Compound  Space group  System  Functional  Remark  Result
Pd-Ga-Al compound Pd2Ga2Al  P-3m1, no. 164  -  DFT-r2SCAN  -  pressure coefficient dω/dp of the highest optical phonon 5.2 cm-1/GPa; mode gamma of the highest-energy phonon 2.23; minimum of −∂ln ωi/∂ln V over modes with ωi ≥ 50 cm-1 1.2; modulus of volume elasticity 132 GPa
Ba3ZnON2  P4/mmm  -  DFT-r2SCAN  -  barium phonon band centre 91 1/cm; zinc phonon band centre 179 1/cm; oxygen phonon band centre 217 1/cm; nitrogen phonon band centre 349 1/cm
Sr2AuP (strontium gold phosphide)  P2_1/m, no. 11  hole transport  r²SCAN with spin–orbit coupling  The undoped crystal's own electrons and holes change the coefficient by 10 μV/K or more up to 10¹⁹ per cm³ at 900 K, and the second set's often at heavier doping and lower temperature too. Those values hang on the gap, and on giving electrons and holes the same relaxation time. r2SCAN usually makes a gap too narrow. HSE06 gives these bands a gap of 1.18 eV  S at carrier concentration 1e+18 cm⁻³ and T = 300 K 560 μV K⁻¹; S at carrier concentration 1e+19 cm⁻³ and T = 300 K 365 μV K⁻¹; S at carrier concentration 1e+20 cm⁻³ and T = 300 K 193 μV K⁻¹; S at carrier concentration 1e+21 cm⁻³ and T = 300 K 96 μV K⁻¹
C2H6N4NaO4P  C2/c  holes  r²SCAN with spin–orbit coupling  The holes are so heavy that they may hop rather than move in bands, which the calculation assumes  maximum S²σ/τ at 300 K 6.6 ×10¹⁰ W/(m K² s); maximum S²σ/τ at 600 K 6.6 ×10¹⁰ W/(m K² s); maximum S²σ/τ at 900 K 6.5 ×10¹⁰ W/(m K² s)